Computed values

Formula & System & Method & Remark & Result \\
\hline
amorphous InGaZnO4 capped with amorphous Al2O3 & O atom (bonded to 1 Ga at 1.99 Å, 2 Zn at 2.03 to 2.04 Å and 1 Sn at 2.17 Å; bonded to the added Sn; 2.4 Å into the amorphous InGaZnO4 from the interface) at Sn on Ga's site with added H (charge +2; 2.0 Å into the amorphous InGaZnO4 from the interface) in a stack & HSE06 ΔSCF & atoms' shifts narrowly missed their lab check; one small model of the interface; includes a wider rearrangement of the stack & core-level O 1s binding-energy shift (relative to the mean line inside the amorphous InGaZnO4 without the defect) 0.56 eV \\
gas-phase formation of SiBrF3 and BBr2F from SiF4 and BBr3 via ligand exchange & - & transition-state theory with Eckart tunneling on PBE0-D3(BJ)//ωB97X-D3(BJ) & not checked against measurements & log10 of the rate constant in cm³ molecule⁻¹ s⁻¹ (100 °C, high-pressure limit) -30.2; log10 of the rate constant in cm³ molecule⁻¹ s⁻¹ (200 °C, high-pressure limit) -26.8; log10 of the rate constant in cm³ molecule⁻¹ s⁻¹ (300 °C, high-pressure limit) -24.6; log10 of the rate constant in cm³ molecule⁻¹ s⁻¹ (400 °C, high-pressure limit) -23.0 \\